Simulation summary

formula  system  theory  remark  result
theta-aluminum oxide  substitutional silicon on the aluminum site neighboring substitutional silicon on the aluminum site, charge +1, spin 1/2, on the Al site with 4 O at a mean 1.77 Å and the Al site with 4 O at a mean 1.77 Å, about Cs symmetry, nucleus: O with 1 Si at 1.67 Å and 2 Al at 1.92 Å, 1.67 Å from the atom with the most spin, mean of 2 alike  DD-PBE0 on HSE06 geometries  this charge is never the stable one; the sign means little, as η is near 1  CQ(¹⁷O) -3.94 MHz
baddeleyite-type hafnia  substitutional nitrogen on the oxygen site neighboring substitutional niobium on the hafnium site, charge +1, spin 1/2, on the O site with 3 Hf at a mean 2.08 Å, about C1 symmetry, nucleus: O with 1 Nb at 1.92 Å and 2 Hf at 2.15 to 2.23 Å, 2.65 Å from the atom with the most spin  r2SCAN on HSE06 geometries  this charge is never the stable one  CQ(¹⁷O) -1.37 MHz; Voronoi atomic spin population ρ 0.073 electrons